Calculated properties

[r²SCAN with HSE06 band edges] O11 Se2 V2 (C2/c), F dopant on an O site (F_O), 8f (0.15, 0.12, 0.91), at equilibrium with the competing phases the host would decompose into (remark: further charges may be stable): defect formation energy at the valence band maximum (q = +1) = -1.86 eV, defect formation energy at the valence band maximum (q = 0) = 0.56 eV
[r²SCAN with HSE06 band edges] Ba2 Ge1 (Pnma), K dopant on a Ba site (K_Ba), Wyckoff position 4c at (0.02, 0.25, 0.17), growth conditions giving the defect its lowest formation energy: defect formation energy at the valence band maximum (q = 0) = 0.56 eV, defect formation energy at the valence band maximum (q = -1) = 0.56 eV